| formula | space group | case | functional | remark | E_f [eV] | measured |
|---|---|---|---|---|---|---|
| rhombohedral ZrTaC₂ | R3̄m | point defect V_Ta[0], relative to the pure elements, supercell of 28 atoms | PBEsol | - | 6.9 | - |
| tetragonal Sr₅Si₂Se | P4/mmm | point defect V_Si[0], relative to the pure elements, supercell of 32 atoms | PET-MAD-S 1.6 (machine-learned potential) | - | 0.4 | - |
| GaSe | - | point defect V_Ga[0] in a sheet, -0.8% in-plane biaxial strain, 36-atom supercell, Ga-rich conditions | PBEsol | - | 2.7 | - |
| rhombohedral SnGeSSe | R3m | point defect V_Ge[0], relative to the pure elements, supercell of 28 atoms | SevenNet-l3i5 (machine-learned potential) | - | 0.1 | - |
| Si | - | point defect Fᵢ[0], relative to the pure elements, supercell of 32 atoms | LDA | doubtful: it includes the strain energy of another functional's geometry | -1.9 | - |
| stishovite (SiO₂) | - | point defect V_Si[0], O-rich environment, 24 atoms per supercell | PBEsol | doubtful: it includes the strain energy of another functional's geometry | 5.7 | - |
| monoclinic Cu₂GeSe₃ | Cc | point defect V_Se[0] (site 3 of 3), relative to the pure elements, supercell of 36 atoms | PET-MAD-S 1.6 (machine-learned potential) | - | 1.7 | - |
| rhombohedral Hf₄CN₃ | R3̄m | point defect V_Hf[0] (next to 3 C and 3 N), relative to the pure elements, supercell of 32 atoms | SCAN | doubtful: it includes the strain energy of another functional's geometry | 4.6 | - |
| monoclinic In₂GeSiO₇ | Cm | point defect Hᵢ[0], relative to the pure elements, supercell of 33 atoms | PBE | - | 0.6 | - |
| Na3OCl | Pm-3m | neutral O vacancy, 35-atom cell, from the pure elements | LDA | - | 5.4 | - |
| orthorhombic Sc₂AlN₃ | Immm | point defect Al_Sc[0], relative to the pure elements, supercell of 30 atoms | PBE | - | 1.6 | - |
| rhombohedral NbSiC₂ | R3m | point defect Oᵢ[0], relative to the pure elements, supercell of 28 atoms | MACE-MPA-0 (machine-learned potential) | doubtful: it relaxed to a cell whose proportions differ from the given one's by over 8% | -0.7 | - |
| hexagonal W₄MoN₅ | P6̄m2 | point defect V_Mo[0], relative to the pure elements, supercell of 40 atoms | PBE | - | -1.4 | - |
| Ba2ScTaO6 | P4/mmm | neutral O vacancy (next to 2 Sc), 30-atom cell, from the pure elements | MACE-MPA-0+D3(BJ) (machine-learned potential) | - | 5.6 | - |
| rhombohedral HfZrC₂ | R3̄m | point defect V_Zr[0], relative to the pure elements, supercell of 28 atoms | PBE | doubtful: it includes the strain energy of another functional's geometry | 9.2 | - |
| trigonal Cu₂SSe | P3m1 | point defect V_S[0] (site 2 of 3), relative to the pure elements, supercell of 36 atoms | PBE | - | 1.3 | - |
| LiRh | P-6m2 | neutral Li interstitial, 36-atom cell, Li-rich | PBEsol | - | 1.2 | - |
| trigonal Nb₂CN | P3̄m1 | point defect V_Nb[0], relative to the pure elements, supercell of 36 atoms | PBEsol | - | 4.1 | - |
| CsCl-type CsBr | Pm-3m | neutral Cs vacancy, 32-atom cell, Br-rich | PBE | doubtful: it includes the strain energy of another functional's geometry | 0.3 | - |
| trigonal SnSi₂ | P3m1 | point defect V_Sn[0] (site 2 of 4), Sn-rich environment, 36 atoms per supercell | r2SCAN | - | 2.9 | - |
| rhombohedral BiInAsSb | R3m | point defect As_Bi[0], relative to the pure elements, supercell of 28 atoms | PBEsol | - | 0.0 | - |
| cubic Ga₄SbAs₃ | P4̄3m | point defect V_Ga[0], relative to the pure elements, supercell of 32 atoms | LDA | doubtful: it includes the strain energy of another functional's geometry | 3.2 | - |
| tetragonal In₂AlP₂Sb | I4mm | point defect Hᵢ[0], relative to the pure elements, supercell of 30 atoms | PBE | - | -0.2 | - |
| trigonal GaAl₂Sb₃ | P3m1 | point defect V_Ga[0] (site 2 of 2), relative to the pure elements, supercell of 36 atoms | LDA | doubtful: it includes the strain energy of another functional's geometry | 2.4 | - |
| Ti3Pt2Pd3Si8 | Pm | neutral Pt vacancy (11-fold site), 32-atom cell, from the pure elements | PBEsol | - | 2.4 | - |
| trigonal HfTa₂C₃ | P3̄m1 | point defect V_Ta[0], relative to the pure elements, supercell of 24 atoms | LDA | doubtful: it includes the strain energy of another functional's geometry | 6.2 | - |
| Sb2SSeI2 | Pmn21 | neutral Li interstitial, 24-atom cell, from the pure elements | SevenNet-0+D3(BJ) (machine-learned potential) | - | -1.8 | - |
| rhombohedral CsICl₂ | R3̄m | point defect Clᵢ[0], relative to the pure elements, supercell of 32 atoms | PBE+D4 | doubtful: it includes the strain energy of another functional's geometry | 1.7 | - |
| rhombohedral GaAl₄Sb₅ | R3m | point defect Gaᵢ[0], relative to the pure elements, supercell of 40 atoms | PBEsol | - | 1.5 | - |
| bcc Fe | - | point defect V_Fe[0], relative to the pure elements, supercell of 32 atoms | PBEsol | - | 2.5 | Fe (α, Im-3m): vacancy formation energy = 1.61 eV |
| Cu3Au-type Mg₃In | - | point defect Bᵢ[0], In-rich environment, 32 atoms per supercell | PBEsol | - | 1.3 | - |
| tetragonal Nb₂VCN₂ | I4/mmm | point defect Vac_N[0], relative to the pure elements, supercell of 30 atoms | PBE | - | 1.5 | - |